At the ωB97M-V//r²SCAN+rVV10 with a CCSD(T) cluster correction level, the ligand transfer F* + Si(CH3)3(OCH3) → OCH3* + SiF(CH3)3, which hands OCH3 to a top Si atom (originally bonded to 3 O and 1 F) on α-cristobalite SiO$_2$(101) at a surface fluorine density of 4.9 nm⁻² (surface unit cell of 1.63 nm²) (remark: r2SCAN+rVV10 missed its lab check on barriers; a higher saddle may lie on the way) shows an activation energy E$_a$, referenced to the adsorbed state of 1.23 eV, an energy of the transition state relative to the isolated reactants of 0.76 eV, a reverse reaction barrier with the products still adsorbed of 1.37 eV and an effective activation energy E$_a$,eff (largest uphill climb from any state to a later one, desorption included) of 1.23 eV.